Simulation summary

TaBO4 (tantalum borate) (space group I41/amd, #141), (101) surface plane by DFT-r2SCAN => adsorption energy for NH3 bound to a cationic metal or metalloid centre -0.82 eV
HfAg (space group Cmcm, #63) by DFT-r2SCAN => atomic volume 19.7 Å³ per atom
Zr4SiC2 (space group Cmcm, #63) by r²SCAN+rVV10 => modulus of rigidity 104 GPa, modulus of elasticity in tension 259 GPa
BiSbTe3 (space group R3m, #160), Co interstitial by the study of a defect (r²SCAN+rVV10, against HSE06's band edges) => defect formation energy E_f (EF at midgap, most favorable chemical potentials) 1.46 eV, energy to form the interstitial from its elemental reservoir at a mid-gap Fermi level 1.12 eV
Cu2ZnGeTeSe3(001) surface (space group Cm, #8) by r²SCAN+rVV10 => γ_surf 0.52 J m-2
Sc2PtSn (space group P21/m, #11) by r²SCAN+rVV10 => elongation ratio of the Wulff shape 1.13, particle flatness (Wulff model) 1.053, proportion of the equilibrium particle surface occupied by the dominant facet type 27 %, weighted surface energy of the Wulff shape 1.35 J m-2, E_f of a 5 nm nanoparticle -0.822 eV per atom, sphericity of the equilibrium crystal shape 0.91
Bi4As2Se3 (space group P-3m1) by r²SCAN+rVV10 => D_calc 8.06 g cm⁻³, decomposition energy (negative if stable) 30 meV/atom, cohesive energy 2.95 eV per atom
ZnSn(BO3)2 (space group R-3) by a search for surface states (r²SCAN) (remark: may differ on a face or cut of like energy) => surface band gap (semilocal DFT) 3.57 eV
Cu2ZrSe2S (space group C2/m) by DFT-r2SCAN => B0 55 GPa
anatase titanium dioxide(213) surface by DFT-r2SCAN => γ_surf 0.89 J m-2; vs experiment: TiO2 (anatase, I41/amd): mean surface energy = 0.74 J/m² (anhydrous surface)
La23ZrAl72 (space group P-6m2, #187) by DFT-r2SCAN => formation energy -0.47 eV per atom
NiPtSi (space group F-43m) by DFT-r2SCAN => formation energy -0.62 eV per atom